compound	symmetry	case	method	remark	mean C–O distance (defect C to 2 O neighbours) [angstrom]
alpha-Al2O3	R-3c	C on Al's site next to Y on Al's site, charge -1, C1 symmetry	RPBE at r2SCAN's lattice	the structure may be metastable in r2SCAN	1.479